Calculated properties

According to r2SCAN+rVV10, Ti2PTe2 [P6_3/mmc] has a formation energy of -0.98 eV/atom. According to DFT-r2SCAN, La3RhC4 [C2/m] has a formation energy of -0.41 eV/atom. At the rev-vdW-DF2 level, tellurium disulfide [Pbca] shows a formation energy of 0.12 eV/atom. At the DFT-r2SCAN level, Mn2Co2Al7 [C2/m] shows a formation energy of -0.30 eV/atom. At the r2SCAN+rVV10 level, TiV2MoO10 [P2_1] shows a formation energy of -2.55 eV/atom. According to DFT-r2SCAN, MgBe10C4N2 [R-3m] has a formation energy of -0.55 eV/atom. According to DFT-r2SCAN, LiTiTa3N5 [C2/m] has a formation energy of -1.48 eV/atom. According to DFT-r2SCAN, body-centered cubic molybdenum has a formation energy of 0.00 eV/atom. At the DFT-r2SCAN level, Ho3BiS6 [Ia-3] shows a formation energy of -1.90 eV/atom. In experiments on Bi2O3 (P21/c), the formation enthalpy is -573.9 kJ/mol, or -1.19 eV/atom. At the DFT-r2SCAN level, bismuth(III) oxide [I-43d] shows a formation energy of -1.12 eV/atom. According to r2SCAN0, Sr3Y8AgF32 [Cm] has a formation energy of -4.29 eV/atom. At the r2SCAN+rVV10 level, Rb6NaLiSi8 [P2_13] (NSP calculation) shows a formation energy of -0.14 eV/atom. At the HSEsol level, Cu5AuGa2Al4O12 [P2/m] shows a formation energy of -1.96 eV/atom. According to DFT-r2SCAN, PdAu4 [I4/m] has a formation energy of -0.07 eV/atom. At the DFT-r2SCAN level, langbeinite-type Cs2Mg2W3O12 shows a formation energy of -2.56 eV/atom. According to DFT-PBEsol, Mg32TeSe25S6 [P-6m2] has a formation energy of -1.27 eV/atom.